Computed values

Calculations on At2Zn (I-42d) with HISS yield a bulk modulus B0 of 7 GPa.
With SevenNet-l3i5 (machine-learned potential), we obtain for Cd4ZnSe3STe (C2) (C2 order with 50% unlike pairs) a bulk modulus B0 of 46 GPa.
Calculations on CF2Sc2 (P-3m1) with vdW-DF-cx yield a bulk modulus B0 of 61 GPa.
Calculations on NbRh2 (I4/mmm) with MACE-MPA-0 (machine-learned potential) yield a bulk modulus B0 of 219 GPa.
Calculations on AsBiZr2 (R-3m) with hybrid DFT (HSE06) yield a bulk modulus B0 of 104 GPa.
Calculations on BiLa4Te3 (Cmmm) with PET-MAD-S 1.6 (machine-learned potential) yield a bulk modulus B0 of 53 GPa.
Calculations on AlBGaP3 (Cm) (fixed GaAlBAs3 cell) with PET-OMAD-S (machine-learned potential) yield a bulk modulus B0 of 55 GPa.
Calculations on C2GaSbSc4 (P-6m2) with DFT (r2SCAN) yield a bulk modulus B0 of 101 GPa.
Calculations on HgSe7Zn6 (R3m) with PET-OMat-S (machine-learned potential) yield a bulk modulus B0 of 53 GPa.
Calculations on AlCSc2Y (P4/mmm) with vdW-DF2 yield a bulk modulus B0 of 84 GPa.
Calculations on CdIn4La4Li3Mg4 (P-43m) with DFT-PBEsol yield a bulk modulus B0 of 46 GPa.
Calculations on BeHg3S4 (P-43m) with DFT (r2SCAN) yield a bulk modulus B0 of 67 GPa.